* low-density non-crystalline InGaZnO₄ (mass density 4.75 g/cm³), O atom (neighbours Ga at 1.89 Å (which has 5 O), Zn at 1.97 Å (4 O), In at 2.04 Å (5 O)), non-defective cell, melt-quench realization 7: HSE06 ΔSCF on r2SCAN geometries (remark: not checked against measurements; a learned potential made the glass) O 1s core-level binding energy shift relative to the O average in the defect-free film -0.32 eV